compound, system, method, remark, calculated strain-only band gap change ΔE_g on doping [eV]
Si (Fd-3m) with Te on 0.463% of the Si sites (2.3×10²⁰ cm⁻³), "periodic array of neutral dopants, at the undoped r2SCAN lattice", r2SCAN meta-GGA, not checked against measurements, 0.004